crystal, system, functional, remark, result
amorphous indium gallium zinc oxide with an atomic ratio of In:Ga:Zn = 2:1:3, "In atom (bonded to 5 O at 2.05 to 2.20 Å), melt-quench model no. 5, without defects", r2SCAN with semicore states, "such values missed their lab check, which had only other elements; a learned potential made the glass", ¹¹⁵In nuclear quadrupole coupling constant (C_Q) 191 MHz
amorphous indium gallium zinc oxide with an atomic ratio of In:Ga:Zn = 1:2:1, "In atom (bonded to 6 O at 2.08 to 2.37 Å), melt-quench model no. 8, without defects", LAK on r2SCAN geometries, "such values missed their lab check, which had only other elements; a learned potential made the glass", ¹¹⁵In nuclear quadrupole coupling constant (C_Q) 200 MHz
amorphous indium gallium zinc oxide with an atomic ratio of In:Ga:Zn = 1:3:2, "In atom (neighbours O at 2.08, 2.09, 2.10, 2.17, 2.38 and 2.39 Å; nearest metal Zn at 2.94 Å; 2.59 Å from the defect) at interstitial H (charge +1; as a hydroxyl; nearest metals Zn at 2.3 Å, In at 2.6 Å, Ga at 2.8 Å, Zn at 2.9 Å and Ga at 2.9 Å)", HSE06 on r2SCAN geometries, "such values missed their lab check, which had only other elements; a learned potential made the glass; includes a lasting rearrangement of the glass", ¹¹⁵In nuclear quadrupole coupling constant (C_Q) -118 MHz; electric field gradient asymmetry parameter 0.54
amorphous indium gallium zinc oxide with an atomic ratio of In:Ga:Zn = 3:1:1, "In atom (with a share of the trapped electrons; neighbours O at 2.05, 2.14, 2.26 and 2.26 Å; nearest metal In at 3.01 Å; 1.89 Å from the defect) at an O vacancy (charge 0; the missing O was bonded to 3 In; nearest metals In at 1.7 Å, In at 1.9 Å, In at 2.0 Å, In at 3.6 Å and Zn at 3.7 Å)", LAK on r2SCAN geometries, "such values missed their lab check, which had only other elements; a learned potential made the glass", ¹¹⁵In nuclear quadrupole coupling constant (C_Q) -169 MHz; electric field gradient asymmetry parameter 0.35
amorphous indium gallium zinc oxide with an atomic ratio of In:Ga:Zn = 1:1:4, "In atom (bonded to 5 O; 2.74 Å from the defect) at an O vacancy holding two H (charge +2; as one H on metal and a hydroxyl; the missing O was bonded to 1 In, 1 Ga and 2 Zn; nearest metals Ga at 1.9 Å, Zn at 2.0 Å, In at 2.6 Å, Ga at 3.3 Å and Zn at 3.5 Å)", HSE06 on r2SCAN geometries, "such values missed their lab check, which had only other elements; a learned potential made the glass; the structure isn't a minimum in HSE06", ¹¹⁵In nuclear quadrupole coupling constant (C_Q) 290 MHz
amorphous indium gallium zinc oxide with an atomic ratio of In:Ga:Zn = 3:2:1, "In atom (bonded to 6 O; 3.97 Å from the defect) at an O vacancy holding one H (charge +1; as H on metal; the missing O was bonded to 2 In, 1 Ga and 1 Zn; nearest metals In at 2.0 Å, In at 2.1 Å, Ga at 2.7 Å, Zn at 2.9 Å and Zn at 3.0 Å)", LAK on r2SCAN geometries, "such values missed their lab check, which had only other elements; a learned potential made the glass", ¹¹⁵In nuclear quadrupole coupling constant (C_Q) -180 MHz
In-Zn-O in the amorphous phase (In:Zn at. ratio 5:1), "In atom (bonded to 5 O at 2.07 to 2.29 Å), melt-quench model no. 4, without defects", r2SCAN with semicore states, "such values missed their lab check, which had only other elements; a learned potential made the glass; the sign means little, as η is near 1", ¹¹⁵In nuclear quadrupole coupling constant (C_Q) -149 MHz
amorphous indium gallium zinc oxide with an atomic ratio of In:Ga:Zn = 4:1:1, "In atom (bonded to 5 O at 2.09 to 2.18 Å), melt-quench model no. 5, without defects", LAK on r2SCAN geometries, "such values missed their lab check, which had only other elements; a learned potential made the glass", ¹¹⁵In nuclear quadrupole coupling constant (C_Q) 254 MHz
glassy In2O3, "In atom (bonded to 5 O; 2.74 Å from the defect) at interstitial H (charge -1; as a hydroxyl; nearest metals In at 2.3 Å, In at 2.7 Å, In at 2.7 Å, In at 2.8 Å and In at 3.1 Å)", LAK on r2SCAN geometries, "such values missed their lab check, which had only other elements; a learned potential made the glass; it may ionize in a larger cell; metals trap two of the electrons, and in HSE06 such forms are almost never as stable as charge +1; includes a lasting rearrangement of the glass", ¹¹⁵In nuclear quadrupole coupling constant (C_Q) 169 MHz
amorphous In-Zn oxide (In:Zn = 1:1), "In atom (bonded to 6 O at 2.12 to 2.42 Å), defect-free, quenched sample 5", LAK on r2SCAN geometries, "such values missed their lab check, which had only other elements; a learned potential made the glass", ¹¹⁵In nuclear quadrupole coupling constant (C_Q) -58 MHz
amorphous indium gallium zinc oxide with an atomic ratio of In:Ga:Zn = 10:1:1, "In atom (with a share of the trapped electrons; neighbours O at 2.16, 2.21, 2.21 and 2.35 Å; nearest metal In at 3.00 Å; 1.96 Å from the defect) at an O vacancy (charge 0; the missing O was bonded to 4 In; nearest metals In at 1.7 Å, In at 2.0 Å, In at 2.5 Å, In at 2.9 Å and Zn at 3.7 Å)", r2SCAN meta-GGA, "such values missed their lab check, which had only other elements; a learned potential made the glass; the sign means little, as η is near 1", ¹¹⁵In nuclear quadrupole coupling constant (C_Q) 267 MHz; electric field gradient asymmetry parameter 0.97
In-Zn-O in the amorphous phase (In:Zn at. ratio 2:1), "In atom (bonded to 6 O; 3.96 Å from the defect) at an O vacancy holding one H (charge -1; as H on metal; the missing O was bonded to 2 In and 2 Zn; nearest metals Zn at 2.1 Å, Zn at 2.2 Å, In at 2.5 Å, In at 2.5 Å and In at 3.2 Å)", LAK on r2SCAN geometries, "such values missed their lab check, which had only other elements; a learned potential made the glass; the structure isn't a minimum in HSE06; it may ionize in a larger cell; metals trap two of the electrons, and in HSE06 such forms are almost never as stable as charge +1; includes a lasting rearrangement of the glass", ¹¹⁵In nuclear quadrupole coupling constant (C_Q) 211 MHz